Computed values

DFT-HSE06 predicts that C40 molybdenum disilicide (-1.5% [0001] uniaxial strain) has a mean transverse strain of 0.391 %.
DFT-r2SCAN gives Ag3NO3Se (space group R3c) (+0.5% uniaxial strain along [1-100]) a mean transverse strain of -0.201 %.
DFT-r2SCAN gives trigonal Al₂GaO₆Sc (space group P-3m1) (+3% [0001] uniaxial strain) a mean transverse strain of -0.670 %.
DFT-HSE06 gives MgTa2O6 (space group P42/mnm) (+1.5% uniaxial strain along [110]) a mean transverse strain of -0.186 %.
DFT-r2SCAN gives rhombohedral CHfNV (space group R3m) (+0.75% [1-100] uniaxial strain) a mean transverse strain of -0.170 %.
DFT-r2SCAN predicts that In2SbAs (space group P-4m2) (+0.5% uniaxial strain along [110]) has a mean transverse strain of -0.184 %.
DFT-HSE06 predicts that LN-type zinc metastannate (+1.2% [1-100] uniaxial strain) has a mean transverse strain of -0.388 %.
DFT-r2SCAN gives ε-dititanium nitride (space group P4₂/mnm) (-3% [001] uniaxial strain) a mean transverse strain of 0.624 %.
DFT-r2SCAN predicts that ScTa6Nb2 (space group P-3m1) (-2% uniaxial strain along [11-20]) has a mean transverse strain of 0.786 %.
DFT-PBEsol gives tetragonal GeSeU (space group I4/mmm) (+0.5% [001] uniaxial strain) a mean transverse strain of -0.087 %.
DFT-r2SCAN predicts that trigonal C₆Nb₂Si₃W (space group P3m1) (+1% [1-100] uniaxial strain) has a mean transverse strain of -0.239 %.
DFT-HSE06 gives NaInO2 (space group R-3m) (-1.6% uniaxial strain along [1-100]) a mean transverse strain of 0.401 %.
DFT-r2SCAN predicts that D022 NbNi₃ (-2% [001] uniaxial strain) has a mean transverse strain of 0.721 %.
DFT-r2SCAN predicts that rhombohedral Ag₂AuCdSc₄ (space group R-3m) (+1% [0001] uniaxial strain) has a mean transverse strain of -0.242 %.
DFT-r2SCAN predicts that TiCo6Ge6 (space group P6/mmm) (-0.75% uniaxial strain along [0001]) has a mean transverse strain of 0.235 %.
DFT-r2SCAN gives trigonal AgAuPd₂Sn₄ (space group P-3m1) (+1.5% [0001] uniaxial strain) a mean transverse strain of -0.503 %.
DFT-HSE06 gives tetragonal F₅FeRb₂ (space group P4/mmm) (+3% [001] uniaxial strain) a mean transverse strain of -0.874 %.
DFT-HSE06 predicts that monoclinic FeO₆RuSr₂ (space group C2/m) (-1% [100] uniaxial strain) has a mean transverse strain of 0.269 %.
DFT-r2SCAN predicts that tetragonal BaLa₂MgS₅ (space group I4/mcm) (+2% [110] uniaxial strain) has a mean transverse strain of -0.476 %.
HSE06+D3 predicts that trigonal Ga₂In₄SSe₅ (space group P3m1) (+2.4% [1-100] uniaxial strain) has a mean transverse strain of -0.341 %.
DFT-r2SCAN gives rhombohedral Co₇CuNb₃Ti (space group R3m) (-1.5% [11-20] uniaxial strain) a mean transverse strain of 0.426 %.
DFT-r2SCAN predicts that Rh3Zn2Sb (space group P-3m1) (-1.6% uniaxial strain along [11-20]) has a mean transverse strain of 0.884 %.
DFT-r2SCAN gives hexagonal CoHf₆Se₂ (space group P-62m) (+1.6% [1-100] uniaxial strain) a mean transverse strain of -0.456 %.
DFT-HSE06 predicts that tetragonal SSe₃Sn₅Te (space group I4mm) (+1% [001] uniaxial strain) has a mean transverse strain of -0.070 %.